Computed values

ordered Ca3Mo0.5W0.5O6 in R-3, #148 / r2SCAN / mixing energy relative to Ca3MoO6 and Ca3WO6 in the R-3 structure: 1.041 meV/atom